Computed values

AgAlCoTi in P4mm by rSCAN (remark: doubtful: it includes the strain energy of another functional's geometry) → formation enthalpy -0.3 eV/atom
S₅SeSn₂Ta in P3m1 by PET-OMAD-S (machine-learned potential) (remark: doubtful: it includes the strain energy of another functional's geometry) → formation enthalpy -0.6 eV/atom
ZrTaSi2 in Pmmm by RPBE → formation enthalpy -0.3 eV/atom
Ga₅TiV in Pmc2₁ by r2SCAN meta-GGA → formation enthalpy -0.3 eV/atom
LiPd₂Tl in I4/mmm by DFT (PBEsol) (remark: doubtful: it includes the strain energy of another functional's geometry) → formation enthalpy -0.4 eV/atom
NiZnZr₆ in Pm3̄ by DFT (PBEsol) → formation enthalpy -0.1 eV/atom
ordered GaSe₀.₅S₀.₅ in P6̄m2 by r2SCAN meta-GGA (remark: doubtful: it includes the strain energy of another functional's geometry) → formation enthalpy -0.7 eV/atom
CGe₂Te₆ in C222 by DFT (PBEsol) → formation enthalpy 0.6 eV/atom
AlAs₂Ga₂Sb in P3m1 by DFT (PBEsol) → formation enthalpy -0.2 eV/atom
As₅BIn₄NSc in P3m1 by PET-OMat-S (machine-learned potential) → formation enthalpy -0.1 eV/atom
CaPbTi2O6 in Imm2 by DFT (PBEsol) → formation enthalpy -2.8 eV/atom
SrPbZr2O6 in Pmm2 by TPSS (remark: doubtful: it includes the strain energy of another functional's geometry) → formation enthalpy -2.9 eV/atom
GeO₃Zr in Amm2 by MS2 (remark: doubtful: it includes the strain energy of another functional's geometry) → formation enthalpy -2.5 eV/atom
GeMgY in Cmcm by DFT (PBE) → formation enthalpy -0.6 eV/atom
AlN in F-43m by PET-OMat-S+D3(BJ) (machine-learned potential) → formation enthalpy -1.5 eV/atom [measured: AlN (hexagonal, P63mc): formation enthalpy -318.6 kJ/mol]
Sr2HfPbO6 in P4/mmm by DFT (PBEsol) → formation enthalpy -2.6 eV/atom